Calculations on a (010)-oriented V5Cu surface [Cmmm] (6.0 Å slab) with HSE06 yield a density of states within about 0.2 eV of the Fermi level of 1.274 states/eV per atom.
Calculations on Ga3SeS2 [Cm] with rVV10 yield a mean electron mass of 0.13 electron masses.
With HSE06, we obtain for In5AlAs6 [Pm] a calculated widest gap near the Fermi level of 0.710 eV and a calculated gap between filled and empty levels of 0.710 eV.
With r2SCAN, we obtain for the (11-20) surface of InB3N4 [P3m1] (5.5 Å film) (remark: doubtful: the cells may differ in a second way, such as a distortion that only some of them made, so their differences needn't come from the stated change) an ionization potential of 5.13 eV.
Calculations on Li2YLuPt2Ge2 [P-4m2] with ωB97X (remark: doubtful: it includes the strain energy of another functional's geometry) yield an energy of mixing from LiLuPtGe and LiYPtGe in the F-43m structure of 0.631 meV/atom.
Calculations on the (100) surface of Cu2In2Sb [C2/m] (4.3 Å film) with HSE06 yield a work function of 4.58 eV.
Calculations on a tungsten atom occupying a molybdenum lattice site (WMo) (site 1 of 3) in TiMo3Al12 [Cm] (site fraction 1/6) with PBEsol yield a substitution energy of 0.57 eV.
Calculations on Mg substituting for Li in LiCl2 [P-1] (1 in 8) with PBEsol yield a net spin moment of the cell of 1 μB and a largest spin moment on one atom of 0.401 μB.